DFT results

crystal; symmetry; functional; bulk modulus K [GPa]
orthorhombic W3Ta2Mo; #35; PET-OMAD-S (machine-learned potential); 243
CuSnSb; P3m1; r²SCAN; 28